First-principles data

GAM gives manganese substituting for silicon (10-fold site) in Ta₅Si₃ [Fmmm] (1 out of 12) a density of states within about 0.4 eV of the Fermi level of 0.357 states/eV per atom, a spin polarisation near the Fermi level of -8.80 %, a net spin moment of the cell of 3.777 μB and a largest spin moment on one atom of 3.368 μB.